DFT results

pristine Ir(111), ordered monolayer of the alkyne C12H5F17 (R-C≡CH → RCC* + ½ H2, R = 1H,1H,2H,2H-perfluorodecyl), 2.24 × 10¹⁴ molecules/cm², 1 per cell by r2SCAN+rVV10 on rev-vdW-DF2 geometries (remark: not checked against measurements) → work function of the bare surface 5.64 eV
the gas-phase ligand exchange PtH(CH3)2Cp + SiH4 → PtH2(CH3)Cp + SiH3CH3 by transition-state theory with Eckart tunneling on ωB97M-V//ωB97X-D3(BJ) (remark: not checked against measurements) → base-10 logarithm of the limiting high-pressure rate constant k∞ in cm³ molecule⁻¹ s⁻¹ at 100 °C -41.4, base-10 logarithm of the limiting high-pressure rate constant k∞ in cm³ molecule⁻¹ s⁻¹ at 200 °C -35.7, base-10 logarithm of the limiting high-pressure rate constant k∞ in cm³ molecule⁻¹ s⁻¹ at 300 °C -31.9, base-10 logarithm of the limiting high-pressure rate constant k∞ in cm³ molecule⁻¹ s⁻¹ at 400 °C -29.2
Si_C near the SiO2/4H-SiC polar-face interfaces (model 3), in 4H-SiC, 5.8 Å from interface 2 on the C face (000-1) facing SiO2, bonded to 4 Si by HISS (remark: one site in one model; shallow levels aren't counted) → equilibrium charge state for EF = E_VBM of 4H-SiC 1 e, stable charge q for a Fermi energy at the 4H-SiC conduction-band edge 0.00 e
polar orthorhombic (Pca21) HfO2 with Sc on 6.25% of the cation sites and compensating vacancies on 1.56% of the O sites, (001) film at +1% biaxial strain, one quasi-random Hf30Sc2O63 cell, lowest unconstrained path found for polarization reversal in 32 formula units by PBEsol (remark: not checked against measurements; the path passes a structure below both polar states) → barrier height for polarization switching 31.0 meV per formula unit
interstitial H in amorphous In-Ga-Sn oxide (In:Ga:Sn = 4:1:1), 18 sampled sites that can trap electrons, Fermi level at the conduction band minimum by HSE06 (remark: a learned potential made the glass; not checked against measurements) → fraction of sites for which q = +1 is the stable charge state 100 %
amorphous Ga-Zn oxide (Ga:Zn = 1:5), Ga atom (with a share of the trapped electrons; neighbours O at 1.89, 1.90 and 1.90 Å; nearest metal Zn at 2.42 Å; 1.62 Å from the defect) at an O vacancy (charge 0; the missing O was bonded to 1 Ga and 3 Zn; nearest metals Zn at 1.6 Å, Ga at 1.6 Å, Zn at 2.4 Å, Zn at 2.4 Å and Ga at 3.2 Å) by LAK on r2SCAN geometries (remark: such values missed their lab check; a learned potential made the glass) → ⁷¹Ga NMR quadrupolar coupling parameter C_Q -23.7 MHz, asymmetry parameter η of the electric field gradient tensor 0.60
ZnO, Cu_Zn-v_O associate, charge 0, spin 1/2, about Cs symmetry, nucleus: O with 1 Cu at 1.95 Å and 3 Zn at 1.97 to 2.00 Å, 1.95 Å from the atom with the most spin, mean of 2 alike by r2SCAN on HSE06 geometries (remark: this charge is never the stable one) → electric quadrupole interaction constant eQV_zz/h of O-17 -0.82 MHz, N↑ − N↓ in the atom's Voronoi cell 0.052 electrons
the reaction MoF6* → MoF5* + F* on Si-terminated Mo3Si(110) precovered with 5.2 I per nm², 1.35 nm² cell by optB88-vdW//rev-vdW-DF2 (remark: the same calculation in rev-vdW-DF2 missed its lab check on clean surfaces' barriers) → activation energy from the adsorbed reactant 0.42 eV
formation of RuHCl4I from RuCl4 and HI by gas-phase oxidative addition by ωB97M-V//ωB97X-D3(BJ) (ωB97X-V for some structures) (remark: this method missed its lab check on transition metals' reaction enthalpies; a ground state's spin is unsure; spin-contaminated; a species has a lower, rearranged form) → molar reaction enthalpy ΔrH at T = 298 K 113.3 kJ mol⁻¹, Gibbs free energy of reaction at 100 °C and 1 bar 159.6 kJ mol⁻¹, Gibbs free energy of reaction at 200 °C and 1 bar 171.8 kJ mol⁻¹, Gibbs free energy of reaction at 300 °C and 1 bar 183.8 kJ mol⁻¹, Gibbs free energy of reaction at 400 °C and 1 bar 195.6 kJ mol⁻¹
a shorted capacitor of polar (Pca21) Hf0.5Zr0.5O2 (001) between Mo(110) electrodes, 8 cation planes thick, ordered alloy, bcc Mo strained to fit the film, abrupt single-domain model, polarization counted from cubic fluorite, with Al in place of the metal of the electrode's first plane at its top interface, polarized toward the top interface by PBEsol on r2SCAN+rVV10 geometries (remark: not checked against measurements) → ΔSBH_n (top interface, relative to unmodified) -0.83 eV
alpha-Al2O3 (R-3c), C_Al center by r²SCAN (remark: this charge state isn't settled) → nearest-neighbour distance dNN of C (neighbour: O), charge -1 1.50 Å, displacement of C from the lattice site in charge state -1 1.43 Å
the gas-phase protolysis RhF6 + (CH3)3CNH2 → Rh((CH3)3CNH)F5 + HF by PBE0-D3(BJ)//ωB97X-D3(BJ) (remark: the same calculation in ωB97M-V missed its lab check on activation energies) → enthalpy change from separated reactants to the quartet-path TS at 298 K -72.4 kJ mol⁻¹
α-quartz SiO2 (P3_221), Zr_Si-v_O associate, most stable configuration of each charge state by DD-r2SCAN (remark: not checked against measurements) → relaxation volume ΔV_rel of the -1 charge state, Fermi energy at the valence band edge 18.7 Å³, relaxation volume for q = -1, EF at the CBM -1.9 Å³
ScSi(s) formation via ScBr3(g) + 5/6 Si3H8(g) → ScSi(s) + 3/2 SiBr2(g) + 10/3 H2(g) by ωB97M-V with measured sublimation enthalpies and rev-vdW-DF2's formation energy of the solid (remark: this method missed its lab check) → change in enthalpy on reaction, ΔH, at 298 K 1.79 eV
Ga,Sc-codoped polar orthorhombic (Pca2_1) Hf0.5Zr0.5O2 with Ga on 3.12% and Sc on 3.12% of the cation sites and compensating vacancies on 1.56% of the O sites, no applied stress, random alloy modelled by one Hf15Zr15GaScO63 SQS, single-domain, axis convention: 1 the longest axis, 3 parallel to P on the fluorite-referenced branch by r²SCAN (remark: not checked against measurements) → piezoelectric coefficient d33 -1.3 pm/V, piezoelectric coefficient d31 -3.8 pm/V, piezoelectric coefficient d32 -2.2 pm/V, piezoelectric coefficient d15 -3.5 pm/V, piezoelectric coefficient d24 9.4 pm/V, thin-film piezoelectric coefficient d33,f along c, substrate-clamped -2.96 pm/V
amorphous In-Ga-O with In:Ga = 3:1, Ga atom (bonded to 5 O at 1.88 to 1.99 Å), undefected host, quenched structure no. 8 by r²SCAN (remark: such values missed their lab check; a learned potential made the glass; the sign means little, as η is near 1) → ⁷¹Ga NMR quadrupolar coupling parameter C_Q 14.1 MHz, asymmetry parameter η of the electric field gradient tensor 0.94